Computed values

When TaNiP2 (Pnma) (structure optimized with r2SCAN, axes chosen so that c > a > b) is calculated with r2SCAN + spin-orbit coupling, the mean Fermi velocity is 4.18 ×10⁵ m/s.
When phosphorus at an interstitial site in zinc blende aluminium arsenide (F-43m) is calculated with DD-RSH-CAM (remark: a lower state may be missing; a charge may not be stable; the guest may have taken a host atom's site; a further charge may be stable; this method missed its lab check), the highest stable charge is 1 e.
When an O atom (bonded to 3 In and 1 Zn; 2.65 Å from the defect) at interstitial H (charge -1; as H on metal; nearest metals In at 1.9 Å, In at 1.9 Å, Zn at 2.8 Å, Zn at 2.9 Å and In at 3.1 Å) in amorphous In-Zn oxide (In:Zn = 5:1) is calculated with DFT (r2SCAN) (remark: not checked against measurements; a learned potential made the glass; usually not the lowest form at this charge; includes a lasting rearrangement of the glass; without the cell's charged background, about 0.2 eV higher per unit of positive charge; with the core hole its sign may differ), the initial-state O 1s binding-energy shift (relative to its element's mean in the defect-free film) is -0.14 eV and the initial-state O 1s binding-energy shift (relative to the same atom without the defect) is -0.05 eV.
When a tellurium-on-oxygen substitution in monoclinic zirconium(IV) oxide (P2_1/c) (on O bonded to 3 Zr at 2.09 Å on average, magnetization 1 μB per cell at charge +1 and 0 μB per cell at charge 0) is calculated with DD-r2SCAN (remark: it has rearranged away from the named sites; one charge is never the lowest (negative U); such values missed their lab check), the emission width at 0 K (electron capture at charge +1) is 0.51 eV.
We ran r2SCAN with a full core hole on an O atom (neighbours Zn at 1.96 Å (which has 4 O), In at 2.18 Å (6 O), In at 2.19 Å (6 O), In at 2.20 Å (6 O)) in amorphous 5:1:3 indium-gallium-zinc oxide (pristine structure from quench run 1, 1 eV line broadening, absolute energy scale set by the measured peak of ZnO) (remark: not checked against measurements; a learned potential made the glass) and found that its peak cross-section of the O K-edge absorption (1st of 4 peaks) is 0.76 Mb, its peak cross-section of the O K-edge absorption (2nd of 4 peaks) is 0.81 Mb, its peak cross-section of the O K-edge absorption (3rd of 4 peaks) is 0.80 Mb and its peak cross-section of the O K-edge absorption (4th of 4 peaks) is 0.69 Mb.
We ran ωB97M-V//ωB97X-D3(BJ) on gaseous AuMe(PMe3) (name: methyl(trimethylphosphine)gold) and found that its change in the cation's energy on relaxing from the neutral's geometry is -0.33 eV.
When WPt2 (Immm) (axes a < b < c) is calculated with PBEsol + Boltzmann transport with electron-phonon scattering (remark: the same calculation in r2SCAN missed its lab check on Hall coefficients for a constant mean free path; so anisotropic that a polycrystal's value can lie far from the mean), the ordinary weak-field Hall coefficient at 295 K (negative if electron-like) (field along a) is 3.82 ×10⁻¹⁰ m³/C, the ordinary weak-field Hall coefficient at 295 K (negative if electron-like) (field along b) is 1.97 ×10⁻¹⁰ m³/C, the ordinary weak-field Hall coefficient at 295 K (negative if electron-like) (field along c) is 3.28 ×10⁻¹⁰ m³/C, the ordinary weak-field Hall coefficient at 295 K (negative if electron-like) (averaged over directions) is 3.02 ×10⁻¹⁰ m³/C and the phonon-limited Hall mobility at 295 K (from the means over directions) is 22 cm²/(V s).
We ran DFT (PBEsol) on migration of the Si_Hf–v_Hf pair in baddeleyite-type hafnium(IV) oxide (path: the lowest for long-range travel along one line, charge -4) (remark: a rival form or path lies close; not checked against measurements) and found that its migration volume (positive if pressure raises the barrier) is -14.5 Å³, its slope of the migration barrier with tensile biaxial strain in the (001) plane is 156 meV/% and its slope of the migration barrier with tensile strain under uniaxial stress along [100] is 5 meV/%.
We ran self-consistent HSE06 on r2SCAN+rVV10 geometries on a slab of hexagonal wurtzite Al0.67Sc0.33N(0001) in contact on both sides with the Zr-terminated surface of short-circuited ZrB2(0001) electrodes (t = 8 cation layers, ordered zigzag chains of minority cations, ZrB2 (AlB2 type) strained to film, monodomain, abrupt interfaces) (remark: the same calculation in HSE06 missed its lab check; carriers spilled into the film in r2SCAN+rVV10, so barriers and fields reflect a pinned band edge, not the interface; a hybrid is unreliable in the metal) and found that its electron barrier (interface that the polarization points away from) is -0.33 eV, its electron barrier (interface that the polarization points toward) is 1.48 eV, its hole barrier (interface that the polarization points away from) is 4.67 eV and its hole barrier (interface that the polarization points toward) is 2.86 eV.
We ran PBEsol on rescaled r2SCAN geometries on a free-standing 0.66 nm thick (111) film of elemental rhodium (Fm-3m) (d = 3 ML, current parallel to [1-21], T = 300 K) (remark: not checked against measurements) and found that its ballistic conductance per width (Fermi level shifted by -0.2 eV) is 18.7 G₀/nm, its ballistic conductance per width (Fermi level shifted by -0.1 eV) is 18.5 G₀/nm, its ballistic conductance per width (Fermi level shifted by +0.1 eV) is 17.0 G₀/nm and its ballistic conductance per width (Fermi level shifted by +0.2 eV) is 17.5 G₀/nm.
When sodium at an interstitial site in quartz (silicon(IV) oxide) (P3_221) (N↑ − N↓ equivalent to 1 μB at q = 0 and 0 μB at q = -1, higher-lying local minimum at q = 0) is calculated with HISS (remark: one charge is never the lowest (negative U); such values missed their lab check), the vertical emission energy if radiative (electron capture at charge 0) is 0.20 eV, the vertical photoionization energy (electron release from charge -1) is 5.69 eV, the vertical emission energy if radiative (hole capture at charge -1) is 3.28 eV and the vertical photoionization energy (hole release from charge 0) is 8.78 eV.
When a surface Ti atom (bonded to 8 Si, and to F of the adsorbate; 0.1 Å above the adsorbate-free surface's top heavy atom; one of 4 alike) beside reacted MoF6 (split into F4Mo (on Si and Ti) and 2 × F (on Ti)) on clean (001)-oriented C54 TiSi2 surface (adsorbate coverage of 0.64 per nm²) is calculated with r2SCAN ΔSCF on r2SCAN+rVV10 geometries (remark: its lab check passed, but had no case like this; the thin slab distorts; the surface is metastable, as it has a lower form; its calibration, in a metal, may not carry over; other products may be lower), the core-level Ti 2p3/2 binding energy (from the Fermi level, calibrated to one measured line) is 454.29 eV.
When an isolated pair of neutral F and Ir atoms (lowest electronic state found, the interaction energy over the bare nuclei's repulsion) is calculated with scalar-relativistic r2SCAN (remark: not checked against measurements; lacks spin-orbit coupling, which matters here), the screening function (0.8 Å apart) is 0.0141, the screening function (0.9 Å apart) is 0.00934, the screening function (1 Å apart) is 0.00608, the screening function (1.1 Å apart) is 0.00377, the screening function (1.2 Å apart) is 0.00213 and the screening function (1.3 Å apart) is 0.00101.
We ran ωB97M-V//ωB97X-D3(BJ) on the gas-phase dissociation WO(OMe)⁺ → W(OMe)⁺ + O (remark: not checked against measurements; a ground state's spin is unsure) and found that its dissociation energy at 0 K is 6.91 eV.
When a C atom (bonded to H and 2 C, and to Mo of the surface; C-C 1.43 to 1.45 Å, C-surface Mo 2.58 Å; one of 2 alike) of intact adsorbed benzotriazole on bare Mo(110) (coverage 0.89 per nm²) is calculated with PBEsol ΔSCF on r2SCAN+rVV10 geometries (remark: not checked against measurements), the core-level C 1s binding-energy shift (relative to C bonded to H and 2 C in gaseous benzotriazole, 1.38 and 1.41 Å from its heavy neighbours, after adding the adsorbate-free surface's work function) is -1.22 eV.
When the gas-phase reaction ZnH2 + H2O → ZnH(OH) + H2 is calculated with transition-state theory on ωB97M(2)//PBE0-D3(BJ) (remark: not checked against measurements; the barrier from the reactants' complex may be much higher), the log10 of the rate per molecule in s⁻¹ under 100 Pa of the co-reactant (200 °C) is -3.7, the log10 of the rate per molecule in s⁻¹ under 100 Pa of the co-reactant (300 °C) is -2.3 and the log10 of the rate per molecule in s⁻¹ under 100 Pa of the co-reactant (400 °C) is -1.3.
We ran harmonic transition-state theory on optB88-vdW//rev-vdW-DF2 on the surface reaction CCCCC_ads → CCCC_ads + C_ads on Si-terminated MoSi2(112) in the tetragonal phase (remark: the same calculation in rev-vdW-DF2 missed its lab check on barriers; the surface itself rearranges) and found that its log10 of the forward rate constant in s⁻¹ (200 °C) is -5.6, its log10 of the forward rate constant in s⁻¹ (300 °C) is -2.2, its log10 of the forward rate constant in s⁻¹ (400 °C) is 0.2 and its log10 of the backward rate constant in s⁻¹ (300 °C, per site at unit coverages) is 5.1.
When Al on Si's site in ZrSiO4 (I41/amd) is calculated with DD-RSH-CAM (remark: a lower state may be missing; the carriers may be the host's own; a charge may not be stable; a further charge may be stable; this method missed its lab check), the highest stable charge is 1 e.
When an O atom (neighbours Zn at 1.95 Å (which has 4 O), Zn at 1.96 Å (5 O), In at 2.14 Å (4 O), In at 2.62 Å (6 O); 2.73 Å from the defect) at interstitial H (charge -1; as H on metal; nearest metals In at 1.8 Å, Zn at 2.3 Å, Zn at 2.6 Å, Zn at 2.7 Å and In at 3.2 Å) in amorphous In-Zn-O with In:Zn = 1:1 is calculated with HSE06 ΔSCF on r2SCAN geometries (remark: not checked against measurements; a learned potential made the glass; usually not the lowest form at this charge; without the cell's charged background, about 0.2 eV higher per unit of positive charge), the core-level O 1s binding-energy shift (relative to its element's mean in the defect-free film) is -0.42 eV.
When an In atom (bonded to 5 O; 3.20 Å from the defect) at an O vacancy holding two H (charge +2; as one H on metal and a hydroxyl; the missing O was bonded to 1 In, 1 Ga and 2 Zn; nearest metals Zn at 1.8 Å, Zn at 2.0 Å, Ga at 2.2 Å, In at 2.9 Å and Zn at 3.3 Å) in amorphous 2:1:2 indium-gallium-zinc oxide is calculated with DFT (r2SCAN) (remark: not checked against measurements; a learned potential made the glass; without the cell's charged background, about 0.2 eV higher per unit of positive charge; with the core hole its sign may differ), the initial-state In 1s binding-energy shift (relative to its element's mean in the defect-free film) is 0.02 eV and the initial-state In 1s binding-energy shift (relative to the same atom without the defect) is 0.04 eV.
When the platinum–sodium complex (Pt_Si–Na_i) in c-elemental silicon (M_tot = 1 μ_B at q = 0, M_tot = 0 μ_B at q = -1) is calculated with HISS (remark: the spin is unsure; from an extrapolated curve; such barriers missed their lab check, and real ones can be far lower), the classical capture barrier from the configuration-coordinate curves (hole capture at charge -1) is 1.29 eV.
When the chromium–barium neutral-atom pair in isolation (lowest electronic state found, relative to the separated-atom limit) is calculated with scalar-relativistic CCSD(T) (remark: not checked against measurements), the interaction energy (0.4 Å apart) is 3970.5 eV, the interaction energy (0.45 Å apart) is 2852.2 eV, the interaction energy (0.5 Å apart) is 2048.5 eV, the interaction energy (0.6 Å apart) is 1105.3 eV, the interaction energy (0.7 Å apart) is 649.1 eV and the interaction energy (0.8 Å apart) is 407.4 eV.
We ran ωB97M-V/SMD//B3LYP-D4 with 12 explicit outer waters on the exchange equilibrium [TiO(OH)4]^2- + H3PO4 <=> [Ti(PO4)(OH)3(H2O)]^2- + H2O in aqueous medium (ligand, in any protonation state: phosphate) (remark: not checked against measurements, and ωB97M-V/SMD's mean absolute error on binding constants is 1.8 log units) and found that its log10 of the equilibrium constant at 25 °C is 12.0 and its standard Gibbs energy of reaction at 25 °C is -68.5 kJ/mol.
When orthorhombic molybdenum nickel boride (structure optimized with r2SCAN, axes chosen so that c > b > a) is calculated with LAK + Boltzmann transport with a constant mean free path (remark: the same calculation in r2SCAN missed its lab check), the ordinary weak-field Hall coefficient at 295 K (negative if electron-like) (field along a) is 3.11 ×10⁻¹⁰ m³/C, the ordinary weak-field Hall coefficient at 295 K (negative if electron-like) (field along b) is -4.95 ×10⁻¹⁰ m³/C, the ordinary weak-field Hall coefficient at 295 K (negative if electron-like) (field along c) is 3.61 ×10⁻¹⁰ m³/C and the ordinary weak-field Hall coefficient at 295 K (negative if electron-like) (averaged over directions) is 0.590 ×10⁻¹⁰ m³/C.